Calculated properties

MoVS4 in P-3m1 was studied in optB86b-vdW (remark: doubtful: it includes the strain energy of another functional's geometry), where its formation energy equals -1.06 eV per atom.
HfN6Ti5 in #10 (-1.2% (001) biaxial strain) was studied in PET-OMat-S (machine-learned potential), where its energy relative to the unstrained cell equals 4.264 meV/atom and its mean in-plane stress, positive in tension equals -5.762 GPa.